First-principles data

[r2SCAN meta-GGA] corundum-type gallium(III) oxide, biaxial ε_∥ = +1.2%, (0001) plane: strain component in the direction normal to (0001) = -0.876 %
[GGA-PBE] Mg5Zn3O8 (R3m), biaxial ε_∥ = +1%, (0001) plane: strain component in the direction normal to (0001) = -0.404 %
[GGA-PBEsol] NbSi5C6 (P3m1), biaxial ε_∥ = -1.6%, (0001) plane: strain component in the direction normal to (0001) = 0.546 %
[GGA-PBEsol] MgSiPAs (R3m), biaxial ε_∥ = -3%, (0001) plane: strain component in the direction normal to (0001) = 1.804 %
[GGA-PBEsol] CoZn5O6 (P3m1), biaxial ε_∥ = +2%, (0001) plane: strain component in the direction normal to (0001) = -2.094 %
[GGA-PBE] KBiTe2 (R-3m), biaxial ε_∥ = +0.8%, (0001) plane: strain component in the direction normal to (0001) = -0.679 %
[GGA-PBE] GaAl3Sb4 (R3m), biaxial ε_∥ = +1.5%, (0001) plane: strain component in the direction normal to (0001) = -0.722 %
[GGA-PBEsol] W2MoN3 (R3), +0.8% biaxial strain in the (0001) plane: strain component in the direction normal to (0001) = -0.620 %
[GGA-PBE] VTaC2 (R-3m), biaxial ε_∥ = +0.5%, (0001) plane: strain component in the direction normal to (0001) = -0.299 %
[PBE+D3(BJ)] Al2SeS (P-6m2), -0.8% biaxial strain in the (0001) plane: strain component in the direction normal to (0001) = 0.417 %
[GGA-PBE] SiNb2N3 (P-3m1), biaxial ε_∥ = -2.4%, (0001) plane: strain component in the direction normal to (0001) = 1.180 %
[GGA-PBEsol] PbSbAsO6 (P-31c), biaxial ε_∥ = +2.4%, (0001) plane: strain component in the direction normal to (0001) = -2.501 %
[r2SCAN+rVV10] GeSb2S4 (R-3m), biaxial ε_∥ = -1%, (0001) plane: strain component in the direction normal to (0001) = 0.830 %
[r2SCAN meta-GGA] Pb5Ge11 (P3m1), biaxial ε_∥ = +2%, (0001) plane: strain component in the direction normal to (0001) = -0.852 %
[PBE+D3(BJ)] TiMo2PtS8 (P3m1), biaxial ε_∥ = -2%, (0001) plane: strain component in the direction normal to (0001) = 0.989 %
[r2SCAN meta-GGA] Ti2TaNbN4 (R3m), biaxial ε_∥ = +0.8%, (0001) plane: strain component in the direction normal to (0001) = -0.780 %
[DFT-LDA] Cd2Zn3S3Se2 (R3m), biaxial ε_∥ = +1.6%, (0001) plane: strain component in the direction normal to (0001) = -1.188 %
[PBE+D3(BJ)] Li2TiWF12 (R-3m), biaxial ε_∥ = +1.5%, (0001) plane: strain component in the direction normal to (0001) = -0.950 %
[GGA-PBEsol] In6AlP5As2 (R3m), biaxial ε_∥ = +3%, (0001) plane: strain component in the direction normal to (0001) = -1.709 %
[GGA-PBEsol] CuPt-ordered InGaAs2 (R3m), +3% biaxial strain in the (0001) plane: strain component in the direction normal to (0001) = -1.594 %
[r2SCAN+rVV10] Ga3B3N5As (P3m1), biaxial ε_∥ = +0.75%, (0001) plane: strain component in the direction normal to (0001) = 0.223 %
[GGA-PBE] Zr3Ag4Ge2 (P-62m), -1% biaxial strain in the (0001) plane: strain component in the direction normal to (0001) = 1.614 %
[GGA-PBEsol] Mg2AsCl (P3m1), biaxial ε_∥ = -2.4%, (0001) plane: strain component in the direction normal to (0001) = 1.287 %
[GGA-PBEsol] In2Al3P3As2 (R3m), +1.6% biaxial strain in the (0001) plane: strain component in the direction normal to (0001) = -0.895 %